We ran rev-vdW-DF2 on Y4Pb3Si5 in C2 and found that its electronic DOS in a window of about ±0.4 eV centered on the Fermi energy is 0.450 states/eV per atom.

When trigonal Fe2Ni3Ge in P-3m1 is calculated with DFT (r2SCAN) (remark: doubtful: the cells may differ in a second way, such as a distortion that only some of them made, so their differences needn't come from the stated change), the electronic DOS in a window of about ±0.4 eV centered on the Fermi energy is 0.623 states/eV per atom, the spin polarization near the Fermi level is -42.02 % and the maximum local spin moment is 3.019 μ_B.